- gaseous YOF, name: fluorooxoyttrium: binary-encounter-Bethe (BEB) theory on Hartree-Fock orbitals with an ωB97M-V threshold (remark: not checked against measurements; Hartree-Fock's electronic state may differ from DFT's) maximum total electron ionization cross section σ_max 8.05 Å², E(σ_max) for electron-impact ionization 84 eV
- CH3C(CH2)OH_ads → CH3C(CH)OH_ads + H_ads on silicon-terminated CoSi2(111): RPBE//rev-vdW-DF2 activation energy (E_a) relative to the adsorbed reactant state 0.58 eV, transition-state energy relative to the gas-phase reactant 0.50 eV
- monoclinic ZrO2 [P21/c], interstitial B, in the growth that favours it most, with chemical potentials relative to the elements of -0.18 eV for B: r2SCAN with HSE06 band edges (remark: a lower state may be missing; not checked against measurements) E_f(q = +3, E_F = E_VBM) -8.27 eV, E_f(q = +1, E_F = E_VBM) -0.65 eV, E_f(q = 0, E_F = E_VBM) 4.05 eV, E_f(q = -1, E_F = E_VBM) 8.69 eV, defect formation energy at mid-gap -0.46 eV
- SiBrN(CH3)2 adspecies on the Si termination of tetragonal MoSi2(112): rev-vdW-DF2 (remark: this method missed its lab check) ΔE_form against gas-phase CH4, NH3, SiH4, HBr and H2 -0.59 eV
- BN [F-43m], chlorine atom occupying a nitrogen lattice site, charge state +2, free-carrier scattering neglected: r2SCAN + T-matrix and Boltzmann transport (remark: this method missed its lab check on dopants that give free carriers; the defect's scattering is probably a little low) defect density threshold for 10% suppression of κ_ph at T = 300 K 6.6e+18 cm^-3, defect density threshold for 50% suppression of κ_ph at T = 300 K 1.2e+20 cm^-3
- rock-salt TiN Σ3 (771)/(113)[1-10] asymmetric tilt grain boundary: r²SCAN (remark: not checked against measurements; the cut leaves faces that lie above the crystal's plain ones) interfacial work of separation 4.37 J m-2
- amorphous In-Ga-Zn oxide (In:Ga:Zn = 2:1:1), O atom (neighbours Zn at 1.97 Å (which has 4 O), In at 2.13 Å (5 O), In at 2.19 Å (5 O), In at 2.22 Å (5 O)), defect-free, quenched sample 1, 1 eV broadening, energy scale calibrated to ZnO's measured peak: LAK with a full core hole on r2SCAN geometries (remark: such values missed their lab check; a learned potential made the glass) O K-edge absorption onset at a cross section of 0.25 Mb 532.11 eV, normalized first moment of the O K-edge XAS spectrum over 528–548 eV 538.04 eV, location of the 1st of 2 maxima in the O K-edge absorption cross-section 533.8 eV, E_peak (O K-edge XAS, 2nd of 2 peaks) 538.1 eV
- cubic Y2O3, ruthenium in an interstitial position: r2SCAN with HSE06 band edges (remark: a lower state may be missing; less sure for a partly filled d or f shell; a charge may not be stable; an unsure finite-size correction; the carriers may be the host's own; the host's gap may be too narrow) (+5/+4) charge transition level above the VBM 0.22 eV, (+5/+4) charge transition level below the CBM 5.43 eV
- C at the P site of monolayer black phosphorus (free-standing): rev-vdW-DF2 favoured charge state q for E_F in the middle of the gap 0.00 e
- hydroxylated monoclinic HfO2(-111) with 2.3 terminal and 2.3 bridging OH/nm², reaction OH* + CF3COOH → O2CCF3* + H2O (surface group's replacement), lateral cell area of 1.31 nm²: r2SCAN+rVV10 (remark: the saddle covers only a later part of the step; the saddle may be that of another motion) Bader charge of the reacting H atom at the transition state 0.67 e
- pre-reaction complex of the gas-phase protolysis MoO2Cl2 + H2O2 → MoO2(OOH)Cl + HCl, multiplicity = 1: ωB97X-D3(BJ) ΔS(298 K, 1 bar) relative to separated reactants -152.4 J/(mol K), total Hirshfeld charge of the reactant 1 fragment -0.08 e
- the gas-phase reaction Rh(acac)3 + H2O → Rh(OH)(acac)2 + Hacac, acac: acetylacetonato: r2SCAN-D4//PBE0-D3(BJ) (remark: not checked against measurements) ΔrH(298 K) 166.5 kJ mol⁻¹
- cyclo-C(CO)CHCHCHCH adsorption structure on Rh(211): r2SCAN+rVV10//rev-vdW-DF2 (remark: the same calculation in rev-vdW-DF2 missed its lab check on binding energies; the slab's lower magnetic state isn't used) harmonic Gibbs free energy of adsorption at 10 Pa and 200 °C -2.82 eV, harmonic Gibbs free energy of adsorption at 10 Pa and 300 °C -2.51 eV, harmonic Gibbs free energy of adsorption at 10 Pa and 400 °C -2.20 eV
- Si(100)-(2×1) with the dangling bond of each dimer atom saturated by H, band of the antisymmetric C-H stretch of CH3 bonded to C (2 modes per cell) at the reacting site after the step Si-H* + Si(nPr)Cl3 → Si-Si(nPr)Cl2* + HCl, A_cell = 1.2 nm²: r2SCAN+rVV10 (remark: the product may have lower forms) ν̃_harm of the band's lowest-wavenumber component 3086 cm-1, position of the band's highest-lying mode in the harmonic approximation 3093 cm-1
- polar orthorhombic (Pca21) Hf0.5Zr0.5O2 with Ba on 3.12% of the cation sites and compensating vacancies on 1.56% of the O sites, (111) film at -2% biaxial strain, one quasi-random Zr16Hf15BaO63 cell: r2SCAN+rVV10 (remark: not checked against measurements) a-axis lattice parameter 5.225 Å, lattice constant b 5.007 Å, c-axis lattice constant 5.051 Å
- InGaZnO4 [P2/m], complex of a tin atom occupying a gallium lattice site and a lithium atom occupying a zinc lattice site, ordered cations, ground-state configuration in each charge state: HSE06 (remark: the pair may not be bound; the supercell may bias an open shell's anisotropy; a charge isn't stable at this strain; not checked against measurements) (+2/+1) charge transition level above the VBM at +2% biaxial strain in the (001) plane -0.084 eV
- single Ti atom on freestanding 1H-MoTe2 monolayer with an Te divacancy formed by removing the top and bottom Te atoms of one column, where the atom settles on the sheet: r2SCAN+rVV10 (remark: this method missed its lab check) vertical distance from the sheet midplane 1.79 Å
- HfZrO4 [Pc], Ti on Hf's site, polar orthorhombic phase, Hf and Zr in alternate (001) planes, charge +1, spin 1/2, about C1 symmetry, nucleus: Ti with 7 O at 1.89 to 2.30 Å, part of the defect, 2.14 Å from the atom with the most spin: HSE06 (remark: transition-metal guests' couplings missed their lab check; a lower, rearranged state exists; much of the isotropic part may be the PAW potential's error; the orbital term is left out, and may be large) principal titanium-47 hyperfine parameter closest to zero 2.85 MHz, intermediate-magnitude principal value of the ⁴⁷Ti hyperfine tensor 3.46 MHz, largest-magnitude principal value of the ⁴⁷Ti hyperfine tensor 3.89 MHz, a_iso^core(⁴⁷Ti) -2.11 MHz
- clean ruthenium (0001) surface, reaction RuO4 → RuO3* + O* at a full inhibitor layer of trimethylamine (bound by NMe3 → C3H8N* + ½ H2; 3.2 per nm²), less one molecule per cell,, slab cell with a surface area of 1.57 nm²: optB88-vdW//r2SCAN+rVV10 (remark: not checked against measurements; an unconfirmed saddle) transition-state energy relative to the separated reactants -4.73 eV, increase in TS energy caused by the inhibitor, relative to the uninhibited surface, each at its best site -0.17 eV
- the gas-phase dissociative electron attachment e⁻ + NbOCl → NbO + Cl⁻: B2GP-PLYP-D3(BJ)//ωB97X-D3(BJ) (remark: not checked against measurements) E_th (thermochemical, 0 K) 1.00 eV
- [VO(OH)3](aq) + H4SiO4(aq) = [VO(H3SiO4)(OH)2](aq) + H2O, ligand, in any protonation state: silicate: r2SCAN-D4/SMD//B3LYP-D4 with no outer waters (remark: not checked against measurements, and ωB97M-V/SMD's mean absolute error on binding constants is 8.1 log units) decadic logarithm of K_eq at 25 °C -0.2
- corundum (Al2O3), titanium in an interstitial position: DD-RSH-CAM (remark: a lower state may be missing; a further charge may be stable; this method missed its lab check) lowest thermodynamically stable charge state 0.00 e
- NO on the (101) face of low-cristobalite SiO2 bearing 4.9 single silanol groups per nm², coverage 0.61 × 10¹⁴ cm⁻², molecular state: ωB97M-V//r2SCAN+rVV10 (remark: the same calculation in r2SCAN+rVV10 missed its lab check) E_ads (negative for stable adsorption) -0.19 eV
- amorphous In-Ga-Zn oxide (In:Ga:Zn = 10:1:1), In atom (with a share of the trapped electrons; neighbours O at 2.16, 2.18 and 2.22 Å; nearest metal In at 2.90 Å; 2.62 Å from the defect) at interstitial H (charge -1; as a hydroxyl; nearest metals In at 2.4 Å, In at 2.5 Å, In at 2.5 Å, In at 2.6 Å and In at 3.1 Å): HSE06 on r2SCAN geometries (remark: such values missed their lab check, which had only other elements; a learned potential made the glass; it may ionize in a larger cell; metals trap two of the electrons, and in HSE06 such forms are almost never as stable as charge +1; includes a lasting rearrangement of the glass) ¹¹⁵In quadrupolar coupling constant C_Q -239 MHz, asymmetry η_Q of the quadrupole coupling tensor 0.77
- H/Si0.5Ge0.5(100)-(2×1) with two H per dimer, one on each atom, C atom (in C9H24HfN3; bonded to 3 H and N; one of 3 alike) of the adsorbed product of the step Si-H* + Hf(NEtMe)4 → Si-Hf(NEtMe)3* + HNEtMe, 0.82 nm⁻² coverage: HSE06 ΔSCF on r2SCAN+rVV10 geometries (remark: not checked against measurements; one random arrangement of the alloy; the product may have lower forms) C 1s BE shift with respect to C attached to 3 H and one N in gas-phase tetrakis(ethylmethylamino)hafnium -0.46 eV
- loss of SiCl3 from adsorbed cyclo[C(CH2CH3)(SiCl3)CHCHCHCH] to give EtCp(ads) and SiCl3(ads) on CsCl-type RuSi(110) with a terminating layer of Ru and Si: r2SCAN+rVV10//rev-vdW-DF2 (remark: not checked against measurements) surface reaction energy ΔE, each adsorbate in its own cell -1.55 eV
- Mo_Hf point defect in suspended monolayer 1T-HfSe2: r2SCAN+rVV10 (remark: depends on the cell's size; a lower bound, as the guest's own compounds aren't counted; not checked against measurements) ΔE_f, neutral charge state, Hf-rich, Mo supplied by bcc Mo 3.71 eV, ΔE_f, neutral charge state, Se-rich, Mo supplied by bcc Mo -0.69 eV
- layer-doped Pca21 ZrO2 (La cation fraction 6.25%, adjacent cation planes parallel to the ab plane filled in succession, charge compensated by vacancies on 1.56% of the O sublattice), unstressed Zr30La2O63 supercell, single-domain, long axis labelled 1, positive 3 along the polarization relative to the fluorite parent phase: GGA-PBEsol (remark: not checked against measurements) piezoelectric constant e33 -1.68 C/m2, piezoelectric constant e31 -1.38 C/m2, piezoelectric constant e32 -2.14 C/m2, piezoelectric constant e15 -0.22 C/m2, piezoelectric constant e24 0.76 C/m2
- Ti2N [P42/mnm], W migration by the interstitial mechanism: r²SCAN (remark: not checked against measurements) energy barrier for migration parallel to [110] 0.71 eV, migration energy for three-dimensional diffusion 0.86 eV, highest saddle-point energy along the W diffusion path relative to bulk W 7.21 eV, energy of the true interstitial relative to the lowest-energy configuration, in which it occupies a host site 0.48 eV, activation energy for migration as a true interstitial, with no stop on a host atom's site 0.38 eV
- gas-phase electron-impact dissociative ionization SnI + e⁻ → Sn⁺ + I + 2e⁻: PBE0-D3(BJ)//ωB97X-D3(BJ) (remark: not checked against measurements) E_th (thermochemical, 0 K) 9.99 eV
- zinc-blende GaP, germanium atom occupying a gallium lattice site, q = +1, n_def = 1 × 10²⁰ cm⁻³, no scattering by free carriers: r2SCAN + T-matrix and Boltzmann transport (remark: this method missed its lab check on dopants that give free carriers; the defect's scattering is probably a little low) average phonon-defect scattering rate at 0.5 THz 0.00053 ns⁻¹, average phonon-defect scattering rate at 1 THz 0.0086 ns⁻¹, average phonon-defect scattering rate at 1.5 THz 0.046 ns⁻¹, average phonon-defect scattering rate at 2 THz 0.24 ns⁻¹, average phonon-defect scattering rate at 3 THz 6.1 ns⁻¹
- Mo_3 cluster supported on a MoTe2 monolayer, lowest total energy among the structures sampled, no cluster-surface reaction: GGA-PBEsol (remark: the same calculation in r2SCAN+rVV10 missed its lab check; an atom lies within the surface; includes the cost of raising sunken adatoms to the surface; the flat form isn't level) island binding energy per atom with respect to well-separated adatoms (> 0 if bound) -0.56 eV